First-principles data

FeNi14Ge (Amm2, No. 38) / r2SCAN + spin-orbit coupling / Fe orbital magnetic moment (spin quantization axis along b): 0.055 μ_B / local orbital moment on Fe for spin quantisation along the c axis: 0.052 μ_B
Nb4AuAl (Cmmm, No. 65) / DFT (r2SCAN) / electric field gradient Vzz at Au: 27.1 ×10²¹ V/m² / quadrupole asymmetry parameter for gold: 0.63 / unsigned quadrupole coupling constant (QCC) of Au: 359 MHz / max. NQR freq. (Au): 191 MHz
CoPtCu (P4/nmm, No. 129) / r2SCAN + spin-orbit coupling / local orbital moment on Co for spin quantisation along the c axis: 0.079 μ_B / local orbital moment on Pt for spin quantisation along the c axis: 0.053 μ_B / Co orbital magnetic moment (spin quantization axis along a): 0.055 μ_B / Pt orbital magnetic moment (spin quantization axis along a): 0.070 μ_B
NbI3 (C2/c) / r2SCAN+rVV10 / energy above the convex hull: 39 meV/atom / cohesive energy (E_coh): 3.38 eV/atom / volumetric mass density: 5.41 g/cm^3 / SOC-corrected formation energy: -0.577 eV/atom
Cr2MnAuN (Pmm2) / DFT (r2SCAN) / electric field gradient Vzz at Au: -5.34 ×10²¹ V/m² / quadrupole asymmetry parameter for gold: 0.98
Ba3ScIr2O9 (P-3m1, No. 164) / DFT (r2SCAN) / spin stiffness D: 360 meV Å² / exchange stiffness constant: 2.2 pJ/m
C4H4Li2O6 (C2221, No. 20), at T = 300 K / r2SCAN+rVV10 / median group velocity vg of the heat carriers in the direction of maximum thermal conductivity: 2.0 km s⁻¹
LaBiOTe2 (P4/nmm) / r2SCAN shifted to the HSE06 gap + spin-orbit coupling / direct-transition absorption coefficient α(589 nm): 45 per μm
wurtzite ZnO (P63mc, No. 186), mobile holes (h⁺) / PBEsol on HSE06 bands + spin-orbit coupling / 300 K charge-carrier drift mobility parallel to the a-axis: 22 cm² V⁻¹ s⁻¹ / c-axis drift mobility (300 K): 13 cm² V⁻¹ s⁻¹
C8H16HgN6S2 (C2/c) / r2SCAN+rVV10 / electric field gradient Vzz at Hg: -68.2 ×10²¹ V/m² / quadrupole asymmetry parameter for mercury: 0.24 / unsigned quadrupole coupling constant (QCC) of Hg: 638 MHz / max. NQR freq. (Hg): 322 MHz
monoclinic ZrO2 (P21/c), Cl on O's site next to Sr on Zr's site / DFT (r2SCAN) (remark: Cl_O–Sr_Zr(+1) is lower with its parts further apart) / metastable (+1/0) level relative to the valence band maximum: 0.43 eV
Sc3MgRu2 (P4/mmm, No. 123), neutral Sc monovacancy (VSc), Wyckoff position 2g (0, 0, 0.29), Sc-rich limit / DFT (r2SCAN) (remark: ends as Mg on Sc's site beside a vacancy of Mg) / variation of the total magnetic moment: 0.0 μ_B
Nb4Mn3Fe (Pmmm, No. 47) / DFT (r2SCAN) / energy above the convex hull: 86 meV/atom
MgTiPt2 (P4/mmm, No. 123) / DFT (r2SCAN) / electric field gradient Vzz at Pt: 6.92 ×10²¹ V/m² / quadrupole asymmetry parameter for platinum: 0.00
CuAuIn2S4 (Fmm2), Cu on In's site / hybrid DFT (HSE06) (remark: further charges may be stable) / (-1/-2) level relative to the valence band maximum: 0.93 eV / (-1/-2) level's depth below the conduction band minimum: 0.82 eV
BaIrAl9 (P63/mmc, No. 194) / DFT (r2SCAN) / unsigned quadrupole coupling constant (QCC) of Ir: 91.0 MHz / max. NQR freq. (Ir): 45.5 MHz
BaLa5 (P4/mmm, No. 123) / DFT (r2SCAN) / worst-axis resistivity scaling figure of merit ρ0 × λ: 124 ×10⁻¹⁶ Ω m²
Ti2PdAu2 (Cmcm, No. 63) / DFT (r2SCAN) / electric field gradient Vzz at Au: -12.8 ×10²¹ V/m² / quadrupole asymmetry parameter for gold: 0.07 / unsigned quadrupole coupling constant (QCC) of Au: 170 MHz / max. NQR freq. (Au): 84.9 MHz
BaV(PO4)2 (C2/m, No. 12) / r2SCAN+U / u_rms(P) along a at 298 K: 0.070 Å / rms vibrational amplitude of P in the b direction at 298 K: 0.065 Å / root mean square atomic displacement (P, ∥ c, 298 K): 0.071 Å / u_rms(O) along a at 298 K: 0.099 Å / rms vibrational amplitude of O in the b direction at 298 K: 0.100 Å / root mean square atomic displacement (O, ∥ c, 298 K): 0.095 Å
Ti2NbIr (P42/mmc, No. 131) / DFT (r2SCAN) / electric field gradient Vzz at Ir: 6.40 ×10²¹ V/m² / quadrupole asymmetry parameter for iridium: 0.48 / unsigned quadrupole coupling constant (QCC) of Ir: 126 MHz / max. NQR freq. (Ir): 65.6 MHz
Ba2LaSbO6 (R-3, No. 148), N dopant on an O site (NO), growth conditions most conducive to defect formation / r2SCAN with HSE06 band edges / formation energy at the VBM for charge state +2: -0.30 eV
AgS2 (C2/m, No. 12) / r2SCAN+rVV10 shifted to the HSE06 gap / direct-transition absorption coefficient α(589 nm): 45 per μm
PdAu2Sn2Sb2 (C2/m, No. 12) / DFT (r2SCAN) / quadrupole asymmetry parameter for palladium: 0.15 / electric field gradient Vzz at Au: 7.78 ×10²¹ V/m² / quadrupole asymmetry parameter for gold: 0.02
HfRhIr (P63/mmc, No. 194), Ir-193 Moessbauer spectrometry / DFT (r2SCAN) / iridium quadrupole splitting Δ: -1.34 mm/s / electric field gradient Vzz at Ir: -8.66 ×10²¹ V/m² / quadrupole asymmetry parameter for iridium: 0.00
Sr2PdAuP2 (P-6m2, No. 187) / DFT (r2SCAN) / unsigned quadrupole coupling constant (QCC) of Au: 639 MHz / max. NQR freq. (Au): 319 MHz
CuScHfSe4 (Imma, No. 74), Cu-on-Sc antisite (CuSc) / hybrid DFT (HSE06) (remark: further charges may be stable) / (-1/-2) level relative to the valence band maximum: 0.51 eV / (-1/-2) level's depth below the conduction band minimum: 0.08 eV
ScIn(BO3)2 (R-3, No. 148), In monovacancy (VIn) / r2SCAN with HSE06 band edges (remark: further charges may be stable) / unpaired-electron count n_unp at a net charge of +1: 2 / unpaired-electron count n_unp at a net charge of -2: 1 / unpaired-electron count n_unp at a net charge of -3: 0.00
CuInS2 (R3m, No. 160), mobile holes (h⁺) / HSE06 + spin-orbit coupling / thermopower S with 1e+18 carriers/cm³ at 900 K: -27 μV K⁻¹ / thermopower S with 1e+19 carriers/cm³ at 900 K: -8 μV K⁻¹ / thermopower S with 1e+20 carriers/cm³ at 900 K: 148 μV K⁻¹ / thermopower S with 1e+21 carriers/cm³ at 900 K: 116 μV K⁻¹
SiN0.52O1.22 on MoS2 monolayer / r2SCAN with hybrid band edges (remark: a learned potential made the glass; this method failed its lab check) / conduction band step from MoS2 to SiN0.52O1.22: 3.136 eV / valence band step from SiN0.52O1.22 to MoS2: 1.351 eV
Cu2MgO4 (I41/a, No. 88), interstitial Cu (Cu_{i}), Δμ from equilibrium with the host's decomposition products / r2SCAN with HSE06 band edges / formation energy at the VBM for charge state +2: 0.01 eV
ordered Hg0.25Cd0.75Te (P-4m2, No. 115) / r2SCAN+rVV10 / electric field gradient Vzz at Hg: -0.41 ×10²¹ V/m² / quadrupole asymmetry parameter for mercury: 0.00 / unsigned quadrupole coupling constant (QCC) of Hg: 3.84 MHz / max. NQR freq. (Hg): 1.92 MHz
LiPb2IrO6 (R3, No. 146) / DFT (r2SCAN) / size of the spin moment per iridium atom with spin-orbit interaction included: 0.14 μ_B / total spin mag. moment incl. SO coupling: 0.25 μB per formula unit